DFT results

Al2 As1 Ga1 Sb2 in Imm2; DFT (PBEsol); B$_{0}$ 58 GPa
Ga1 N3 Sc2 in Immm, at the lattice parameters of Sc$_{2}$InN$_{3}$; DFT (PBEsol); B$_{0}$ 141 GPa
Al4 S1 Se1 Te2 in P3m1, at the lattice parameters of Ga$_{4}$Te$_{2}$SeS; PET-MAD-S 1.6+D3(BJ) (machine-learned potential); B$_{0}$ 34 GPa
Ir1 Ni3 Si4 in Pmc2$_{1}$; SevenNet-l3i5 (machine-learned potential); B$_{0}$ 173 GPa
SrBaHf2O6 in P4/mmm; DFT (PBEsol); B$_{0}$ 174 GPa
C4 Ta1 Ti6 V1 in Cm; SevenNet-0 (machine-learned potential); B$_{0}$ 134 GPa
Bi1 O2 Sc1 Te1 in I4mm; MACE-MPA-0+D3(BJ) (machine-learned potential); B$_{0}$ 92 GPa
Li1 Rb1 S1 in P6$_{3}$/mmc, at the lattice parameters of KLiS; r2SCAN meta-GGA; B$_{0}$ 43 GPa
PbMg2I6 in R3m; MACE-MPA-0+D3(BJ) (machine-learned potential); B$_{0}$ 17 GPa
Ca2 Fe1 H6 in Fm$\bar{3}$m; DFT (PBEsol); B$_{0}$ 63 GPa
Ag in Fm$\bar{3}$m; DFT (PBE) (remark: doubtful); B$_{0}$ 93 GPa; vs measured: bulk modulus 105 GPa (adiabatic)
rock-salt InN; GFN1-xTB (tight binding); B$_{0}$ 126 GPa; vs measured: bulk modulus 170 GPa (rocksalt)